Calculated properties

Within RPBE, Ar migration in bulk Ru (remark: the same calculation in r2SCAN missed its lab check) is found to have an activation energy including any defect formation of 3.51 eV.

Within DFT (PBEsol), C diffusion along the Σ11 (113)[1-10] symmetric tilt grain boundary in bcc Mo (remark: the same calculation in r2SCAN missed its lab check) is found to have an activation energy including any defect formation (along [1-10]) of 2.00 eV, an activation energy including any defect formation (along [33-2]) of 4.38 eV, an activation energy in the easiest direction minus the bulk's of 0.66 eV and an activation energy in the easiest direction minus the bulk's, plus the segregation energy of -2.39 eV.

Within r2SCAN meta-GGA, fluorine diffusing along a symmetric Σ3 (112)[1-10] tilt boundary in FCC iridium (remark: this method missed its lab check) is found to have an activation energy including any defect formation (along [1-10]) of 2.13 eV, an activation energy including any defect formation (along [11-1]) of 3.26 eV, an activation energy in the easiest direction minus the bulk's of -0.81 eV and an activation energy in the easiest direction minus the bulk's, plus the segregation energy of -2.25 eV.

W migration in bulk Cu was studied in r2SCAN meta-GGA (remark: this method missed its lab check), where its activation energy including any defect formation equals 2.27 eV.

Within RPBE, sulfur grain-boundary diffusion along the CSL Σ5 (210)[001] symmetric tilt boundary in face-centred cubic rhodium (remark: the same calculation in r2SCAN missed its lab check) is found to have an activation energy including any defect formation (along [001]) of 1.04 eV, an activation energy including any defect formation (along [1-20]) of 1.36 eV, an activation energy in the easiest direction minus the bulk's of -1.04 eV and an activation energy in the easiest direction minus the bulk's, plus the segregation energy of -2.69 eV.

Mn diffusion along the coincidence interface of Cu(001) with TiN(001) (13:9 coincidence cell, rotation angle 33.7°, TiN strained by 1.5% and 1.5%) was studied in RPBE (remark: the same calculation in r2SCAN missed its lab check; an idealized interface; may depend on the cell's width), where its activation energy including any defect formation (along [110]) equals 1.46 eV, its activation energy including any defect formation (along [-110]) equals 1.46 eV, its activation energy in the easiest direction minus the bulk's equals -0.19 eV and its activation energy in the easiest direction minus the bulk's, plus the segregation energy equals -0.66 eV.

Within RPBE, Si diffusion along the coherent interface of Rh(111) with Ru(0001) (matched at 1:1 surface cells, rotated by 0°, Ru strained by -0.6% and -0.6%) (remark: the same calculation in r2SCAN missed its lab check; an idealized interface) is found to have an activation energy including any defect formation (along [-101]) of 2.42 eV, an activation energy including any defect formation (along [1-21]) of 2.42 eV, an activation energy in the easiest direction minus the bulk's of -0.20 eV and an activation energy in the easiest direction minus the bulk's, plus the segregation energy of -0.16 eV.

W diffusion along the Ru(0001)/Ti-terminated TiN(111) coincidence interface (16:13 coincidence cell, rotation angle 13.9°, TiN strained by 0.3% and 0.3%) was studied in RPBE (remark: the same calculation in r2SCAN missed its lab check; an idealized interface), where its activation energy including any defect formation (along [2-1-10]) equals 4.11 eV, its activation energy including any defect formation (along [01-10]) equals 4.11 eV, its activation energy in the easiest direction minus the bulk's equals -0.79 eV and its activation energy in the easiest direction minus the bulk's, plus the segregation energy equals -0.89 eV.